DFT results

Calculations on orthorhombic strontium tetraborate (SrB4O7) [Pmn21] with r²SCAN yield a density ρ of 4.01 g/cm3, an E_hull (compound itself excluded from the hull) of -24 meV/atom and a cohesive energy of 6.69 eV atom⁻¹. Measurements on it find a density of 4 g/cm³.

With GGA-PBEsol, we obtain for the rhombohedral Cu4KSb2 (0001) surface [R-3m] a specific surface energy of 0.35 J m⁻².

Calculations on SrCu2GeSe4 [Ama2] with r2SCAN+rVV10 yield a net magnetic moment μ of 0.00 μ_B/atom.

Calculations on triclinic Ca4HfN4 [P-1] with a search for hops corrected in HSE06 (with a learned potential, which alone relaxed some or all structures) yield a HSE06 diffusion barrier for interstitial copper along the most favourable path of 1.977 eV.

With r²SCAN, we obtain for hexagonal GaYZn [P63/mmc] a shear modulus of 62 GPa and a tensile modulus of 147 GPa.

With r2SCAN+rVV10, we obtain for Pt2SnTe3 [P-3m1] a formation energy per atom of -0.43 eV atom⁻¹.

Calculations on Re [Fm-3m] with r²SCAN yield a formation energy per atom of 0.06 eV atom⁻¹.

With r2SCAN+rVV10, we obtain for orthorhombic Ag8GeS8Sn3Te4 [Fmm2] (without spin polarization) a formation energy per atom of -0.23 eV atom⁻¹.

Calculations on a vacancy on the tellurium sublattice (VTe) in tetragonal InRbTe2 [I4/mcm] with the study of a defect (r2SCAN+rVV10, against HSE06's band edges) yield an E_form (mid-gap Fermi level, growth conditions favoring the defect) of 1.24 eV.

With r²SCAN, we obtain for the tetragonal Cd2Pt3 (100) surface [P4/m] a specific surface energy of 1.33 J m⁻².

With r²SCAN, we obtain for cubic Cu4HfMg [F-43m] a bulk modulus K of 133 GPa.

Calculations on Rb2CdGeTe4 [I-42m] with HSE yield a calculated direct band gap of 1.64 eV and a calculated band gap including spin-orbit coupling of 1.15 eV.